Calculated properties

With r²SCAN+rVV10, we obtain for the reaction HF(g) → HF(surface, split or whole) on hydroxyl-terminated m-HfO2 (-111), 2.3 terminal plus 2.3 bridging OH per nm², at a HF coverage of 0.8 per nm² (1.31 nm² cell) (remark: not checked against measurements) a mean reaction energy (from zero up to this coverage) of -2.04 eV.